Simulation summary

| Crystal | Space group | System | Method | Remark | Volume [Å³/atom] |
|---|---|---|---|---|---|
| ordered Rb1.5K0.5S | P-4m2, #115 | - | SevenNet-l3i5+D3(BJ) (machine-learned potential) | - | 37 |
| CdSe2Sn | C2/m, #12 | - | HISS | - | 25 |
| Al2GaP3 | R3 | - | optB88-vdW | - | 21 |
| AlGa3O8Ti | Cm, #8 | under an applied pressure of 5 GPa | r²SCAN | - | 11 |
| BaGe2Ir2La | P4mm, #99 | - | HSE12s | doubtful: it relaxed to a cell whose proportions differ from the given one's by over 8% | 26 |
| Co3RuZr2 | R-3m, #166 | - | SCAN+rVV10 | doubtful: the cells may be in different spin or electronic states, so their differences needn't come from the stated change | 14 |
| ordered InP0.5As0.5 | P3m1, #156 | - | GAM | - | 29 |
| AlGaS6Zn3 | R3m, #160 | - | r2SCAN+D4 | - | 19 |
| HfLuNZr2 | P4/mmm, #123 | - | mBEEF | - | 19 |
| PtSe3TaTe | Cm, #8 | -3.6% equibiaxial strain in (100) | rVV10 | - | 24 |
| ordered Cd0.5Hg0.5Se0.5Te0.5 | Pm, #6 | uniaxial strain ε = +0.8% along [001] | Stillinger-Weber (force field) | - | 31 |
| InMgPt2 | P4/mmm, #123 | - | LDA | - | 16 |
| La2Hf2O7 | C2/m | - | r2SCAN+D3(BJ)-ATM | - | 18 |
| In3Ga2N5 | I-4m2 | - | r²SCAN | - | 14 |
| GaAl2N3 | P3m1 | +2% biaxial strain in the (0001) plane | MS-PBEl | - | 11 |
| Ca2O5Zn3 | R-3m, #166 | - | PET-MAD-S 1.6 (machine-learned potential) | - | 11 |
| Sr2Hf3S8 | C2/m | at 4 GPa | PET-MAD-S 1.6 (machine-learned potential) | - | 24 |
| GeSi4Sn | I-4m2, #119 | -2.25% equibiaxial strain in (001) | MS2 | - | 22 |
| RbVOBrCl3 | P1 | - | r²SCAN | - | 27 |
| ordered HfS0.5Se1.25Te0.25 | P3m1, #156 | - | BEEF-vdW | - | 27 |
| In2Se | P-3m1 | -0.5% biaxial strain in the (11-20) plane | r²SCAN | - | 27 |
| LiLuNiSn | F-43m, #216 | - | HSE06 | - | 17 |
| CsHO | Cmc2_1, #36 | -3% equibiaxial strain in (001) | GGA-PBEsol | - | 17 |
| MgFeF6 | R-3 | +2.4% biaxial strain in the (0001) plane | GGA-PBEsol | doubtful: two programs disagree under PBEsol | 13 |